DFT results

Compound	Symmetry	Functional	Result
K3SmGa3B12S12I	P6322	PBE+D3	heat of formation -0.83 eV per atom
GeIn2Na2Se6	#9	HSE06	cell length a 12.747 Å; cell length b 8.347 Å; lattice parameter c 12.983 Å; beta 108.35 degrees